Simulation summary

Compound & Symmetry & Case & Method & Remark & Result \\
\hline
NbC & Fm$\bar{3}$m & point defect Ni$_\text{i}$ & optB86b-vdW on r2SCAN geometries & not checked against measurements & dissolution energy of Ni, referenced to bulk Ni 3.86 eV \\
a-As$_{2}$Se$_{3}$ & - & one triplet O2 molecule, most favorable site in one cell, center to nearest glass atom 2.81 Å before insertion, shortest contact after insertion 3.37 Å for O–Se & r2SCAN on r2SCAN+rVV10 geometries & not checked against measurements; a learned potential made the glass; the search can miss sites where the gas takes an electron or reacts & gas insertion energy E$_{ins}$ (w.r.t. the free gas, negative for binding) 0.01 eV \\
WC & P$\bar{6}$m2 & point defect Rh$_\text{C}$, chemical-potential range limited by precipitation of the pure elements or by vacancies forming spontaneously, without other compounds as competing phases & optB86b-vdW on r2SCAN geometries & not checked against measurements & Rh impurity formation energy in the W-rich limit, referenced to bulk Rh 6.92 eV; Rh impurity formation energy in the C-rich limit, referenced to bulk Rh 7.41 eV \\
Ti5Si3 & P63/mcm & Os on Si's site & optB86b-vdW on r2SCAN geometries & not checked against measurements & solution energy of Os relative to bulk Os and bulk Si 1.77 eV \\
Pd & Fm$\bar{3}$m & bound vacancy–bromine pair, Br coordination: 12 Pd, incl. E$_{f}$(vacancy), Br source: HBr, H$_{2}$ released & RPBE on rescaled r2SCAN geometries & not checked against measurements; run without spin, though r2SCAN would give the crystal moments & E$_{sol}$ (no ZPE) 1.92 eV; ΔE$_{sol}$ (with r2SCAN ZPE correction) 1.90 eV \\
AuAl$_{2}$ & Fm$\bar{3}$m & point defect La$_\text{Au}$ & optB86b-vdW on r2SCAN geometries & not checked against measurements & solution energy of La relative to bulk La and bulk Au 3.56 eV \\
one extra Ca atom in phosphosilicate glass whose P:Si atomic ratio is 1:8 & - & q = 0, average of the lowest-energy sites of the cells & r2SCAN+rVV10 on r2SCAN geometries & not checked against measurements; the glass is a bond-switching model & heat of solution relative to bulk Ca -3.12 eV; solution energy relative to an isolated Ca atom -5.36 eV \\
Au & Fm$\bar{3}$m & point defect C$_\text{i}$, ground-state site, C–Au coordination number 4, carbon uptake from CH$_{4}$ with H$_{2}$ evolution & r2SCAN meta-GGA & this method missed its lab check on heats of solution & E$_{sol}$ (no ZPE) 5.65 eV; E$_{sol}$ (with ZPE) 5.08 eV \\
Nb4N3 & I4/mmm & Bi on N's site, the lowest of the inequivalent sites, rich limits set by the pure elements or spontaneous vacancies, ignoring other compounds & optB86b-vdW on r2SCAN geometries & not checked against measurements & Bi impurity formation energy in the Nb-rich limit, referenced to bulk Bi 8.34 eV; Bi impurity formation energy in the N-rich limit, referenced to bulk Bi 11.03 eV \\
TaN & P$\bar{6}$m2 & point defect Au$_\text{i}$ & PBEsol on r2SCAN geometries & not checked against measurements; it pushes an atom of N off its site & dissolution energy of Au, referenced to bulk Au 13.77 eV \\
MoP & P-6m2 & Mn on P's site, rich limits set by the pure elements or spontaneous vacancies, ignoring other compounds & RPBE on r2SCAN geometries & not checked against measurements & Mn impurity formation energy in the Mo-rich limit, referenced to bulk Mn 1.69 eV; Mn impurity formation energy in the P-rich limit, referenced to bulk Mn 2.94 eV \\
added Ag atom in a-Si$_{4}$O$_{5}$N$_{2}$ & - & q = 0, average of the lowest-energy sites of the cells & r2SCAN meta-GGA & not checked against measurements; a learned potential made the glass; charge or spin leaves the guest in some cells & heat of solution relative to bulk Ag 1.68 eV; solution energy relative to an isolated Ag atom -1.19 eV \\
added Rh atom in a-Sc$_{2}$O$_{3}$ & - & q = +1, E$_{F}$ = E$_{g}$/2 above the VBM, average of the lowest-energy sites of all cells & r2SCAN meta-GGA & not checked against measurements; a learned potential made the glass; the glass settled further in some cells & heat of solution relative to bulk Rh 1.93 eV; solution energy relative to an isolated Rh atom -3.48 eV \\
NiSi2 & Fm-3m & Be on Si's site, rich limits set by the pure elements or spontaneous vacancies, ignoring other compounds & RPBE on r2SCAN geometries & not checked against measurements & Be impurity formation energy in the Ni-rich limit, referenced to bulk Be -0.91 eV; Be impurity formation energy in the Si-rich limit, referenced to bulk Be -0.44 eV \\
amorphous InGaZnO4 & - & one Ar atom, at one cell's lowest site, centred 2.09 Å from the nearest atom of the undisturbed glass, closest contact Ar to Zn 2.49 Å & r2SCAN+rVV10 & not checked against measurements; a learned potential made the glass; bonds of the glass change & gas insertion energy E$_{ins}$ (w.r.t. the free gas, negative for binding) 1.25 eV; zero-point correction to the dissolution energy 0.03 eV \\
NiSi & Pnma & point defect Nb$_\text{Si}$, chemical-potential range limited by precipitation of the pure elements or by vacancies forming spontaneously, without other compounds as competing phases & optB86b-vdW on r2SCAN geometries & not checked against measurements & Nb impurity formation energy in the Ni-rich limit, referenced to bulk Nb 0.84 eV; Nb impurity formation energy in the Si-rich limit, referenced to bulk Nb 1.82 eV \\
Ta & P4$_{2}$/mnm & bound vacancy–carbon pair, the lowest of the inequivalent Ta sites, C next to 7 Ta, host Ta displaced off the lattice sites, including the vacancy's formation, C taken from CH4 with release of H2 & r2SCAN meta-GGA & not checked against measurements & E$_{sol}$ (no ZPE) 3.34 eV; E$_{sol}$ (with ZPE) 2.77 eV \\
added rhodium atom in amorphous SiO$_{2}$ with OH/Si = 1/6 & - & q = -1, E$_{F}$ = E$_{g}$/2 above the VBM, average of the lowest-energy sites of all cells & r2SCAN meta-GGA & not checked against measurements; the glass is a bond-switching model; the glass settled further in some cells & heat of solution relative to bulk Rh 4.54 eV; solution energy relative to an isolated Rh atom -0.86 eV \\
NbAl$_{3}$ & I4/mmm & V_Al–N complex, lowest in energy of the symmetry-distinct Al sites, N coordination: 3 Al + 2 Nb, incl. vacancy formation relative to elemental Al, NH$_{3}$ reacting to give trapped N and free H$_{2}$ & PBEsol on rescaled r2SCAN geometries & not checked against measurements & E$_{sol}$ (no ZPE) 2.71 eV; ΔE$_{sol}$ (with r2SCAN ZPE correction) 2.30 eV \\
normal-density amorphous SiO$_{2}$ prepared by bond switching with a single Ir interstitial & - & q = 0, average of the lowest-energy sites of the cells & DD-PBE0 on r2SCAN geometries & not checked against measurements; the glass is a bond-switching model & solution energy relative to an isolated Ir atom -1.41 eV \\
RhAl & Pm-3m & Bi on Al's site, rich limits set by the pure elements or spontaneous vacancies, ignoring other compounds & optB86b-vdW on r2SCAN geometries & not checked against measurements & Bi impurity formation energy in the Rh-rich limit, referenced to bulk Bi 2.85 eV; Bi impurity formation energy in the Al-rich limit, referenced to bulk Bi 4.58 eV \\
Ti$_{2}$AlN & P6$_{3}$/mmc & point defect Be$_\text{Ti}$ & optB86b-vdW on r2SCAN geometries & not checked against measurements & solution energy of Be relative to bulk Be and bulk Ti 2.62 eV \\
ZrN & Fm-3m & interstitial Sb & PBEsol on r2SCAN geometries & not checked against measurements; it pushes an atom of N off its site & dissolution energy of Sb, referenced to bulk Sb 12.24 eV \\
WN & Pm$\bar{3}$m & point defect Bi$_\text{W}$ & PBEsol on r2SCAN geometries & not checked against measurements & solution energy of Bi relative to bulk Bi and bulk W 6.33 eV \\